DFT results

formula	space group	system	functional	remark	result
tetragonal In10Li2PrLa	I4/mmm	-	GGA-PBEsol	-	theoretical band gap 0.0 eV
Hf4Ru3Ir	I4/mmm	(100) surface, 4.6 Å film	GGA-PBEsol	-	density of states within about 0.2 eV of the Fermi level 0.630 states/eV per atom
layered NbLiO2	-	Ce substituting for Nb, sublattice concentration 1/8	TASK	doubtful: the moment doesn't fit the electron count, so bands are partly filled on this k-mesh	net spin moment of the cell 0.875 μB; largest spin moment on one atom 0.172 μB
TaTi2O6	P-31m	(11-20) surface, 9.9 Å film	HSE06 hybrid DFT	-	ionization potential 5.0 eV